{"compound": "amorphous Si3N4 with 4.3 F and 4.3 NH per nm²", "system": "surface Si atom (bonded to 3 N, and to F of the adsorbate; 2.1 Å below the adsorbate-free surface's top heavy atom) beside reacted WF6 (split into F5W (on N) and F (on Si)), coverage 0.86 per nm²", "method": "PBEsol ΔSCF on r²SCAN+rVV10 geometries", "remark": "its lab check passed, but had no case like this; one small patch, and a learned potential made the glass; the surface is metastable, as it has a lower form; other products may be lower", "core-level Si 2p3/2 binding energy (from the vacuum level of the adsorbate-free surface, calibrated to one measured line) [eV]": 107.05, "core-level Si 2p3/2 binding-energy shift (relative to the substrate's own line) [eV]": 0.19}